Computed values

Formula, Space group, Case, Method, Remark, Result
ordered MoS1.25Te0.75, "Pm, no. 6", "neutral S interstitial (S_i), 24-atom supercell, referenced to the pure elements", r²SCAN+D3(BJ)-ATM, -, defect formation enthalpy ΔHf 0.59 eV
Ag3 Li1 Se4 Zr1, "P-43m, no. 215", -, LDA, -, calculated E_gap 1.01 eV
Fe3 H2 Na3 O22 Se6, "P1, no. 1", dopants on nearby sites, PBE0, doubtful: it includes the strain energy of another functional's geometry, pair binding energy (negative = bound) -0.275 eV
Sc2Zn2O5, P-3m1, "neutral Zn vacancy, 36-atom cell", r²SCAN+D3(BJ), -, calculated widest band gap in the vicinity of the Fermi level 3.389 eV; calculated energy gap between occupied and unoccupied states 0.000 eV
ordered YTe0.5Se0.5, "P4mm, no. 99", "substitutional Cl on the Te site (Cl_Te), 1 out of 8", HSE06, -, ΔE_sub 0.21 eV
Hf1 N6 Zr5, "P-6m2, no. 187", "neutral Zr-site vacancy (V_Zr) (site 3 of 3), 48-atom supercell, referenced to the pure elements", BEEF-vdW, doubtful: it includes the strain energy of another functional's geometry, defect formation enthalpy ΔHf 3.99 eV
V4Fe5Ga, P4/mmm, "(110) surface, 8.0 Å film", PBEsol, -, surface energy σ 2.47 J m-2
Pd7 Y1, "Fm-3m, no. 225", "neutral H interstitial defect (H_i), Pd-rich environment, 32 atoms per supercell", HSE06, doubtful: it includes the strain energy of another functional's geometry, defect formation enthalpy ΔHf -0.51 eV